C16H14CoN4O2S2 (P-1) was studied in r2SCAN+rVV10, where its calculated smallest direct band-gap energy E$_g$,dir equals 1.32 eV.